Calculated properties

Cu2InAlSe4 (#39) by DFT (PBEsol) -> volume 22.8 Å^3/atom
Y3CuAg2Sn3 (#189) by PET-MAD-S 1.6 (machine-learned potential) -> lowest optical phonon frequency at Γ (imaginary shown as negative) 73.12 cm-1
Li2SrCrO4 (#121) by SevenNet-l3i5 (machine-learned potential) (remark: without LO-TO splitting) -> highest-frequency Γ mode without LO–TO splitting 689 cm-1
Mn6ZnSiN2 (P4/mmm) by MACE-MPA-0 (machine-learned potential) -> single-crystal elastic constant C44 64.99 GPa, Poisson's ratio (Voigt–Reuss–Hill average) 0.275, polycrystalline longitudinal elastic wave velocity v_l 5.958 km s⁻¹, transverse sound velocity v_t of the polycrystalline aggregate 3.317 km s⁻¹, θ_D from elastic constants 497.9 K
LiBrI6 (#166) by DD-RSH-CAM -> calculated minimum direct band gap 2.249 eV
Li3AgLu4Se8 (P-3m1) by DFT (PBEsol) -> E_f -1.52 eV/atom
CoIn2 (#70), +0.75% uniaxial deformation along [001] by AM05 -> density of states N(E) averaged over approximately E_F ± 0.4 eV 0.954 states/eV per atom
TaRu4NiAl2 (R-3m) by SevenNet-l3i5 (machine-learned potential) -> single-crystal elastic constant C44 47.12 GPa, Poisson's ratio (Voigt–Reuss–Hill average) 0.378, polycrystalline longitudinal elastic wave velocity v_l 5.431 km s⁻¹, transverse sound velocity v_t of the polycrystalline aggregate 2.408 km s⁻¹, θ_D from elastic constants 335.7 K
CoRhCl6 (#148), at 12 GPa by DFT-LDA -> magnetization M 0.00 μB per atom
Fe2Si (#189) by r2SCAN meta-GGA -> cell parameter a 6.333 angstrom, unit-cell edge length c 2.991 angstrom, crystallographic density D_x 6.704 g/cc, ⟨d_NN⟩ 2.346 angstrom [experimental value: Fe2Si (phase not stated): density = 7 g/cm³]
Sr2CoGe (R3m) by DFT (PBEsol) (remark: doubtful) -> Fermi velocity averaged over the Fermi surface 2.600 10⁵ m/s
In4NP2As (#6), biaxial ε_∥ = -3%, (100) plane by SG4 -> E_strain 19.71 meV atom⁻¹, ⟨σ_∥⟩ (tension positive) -4.648 GPa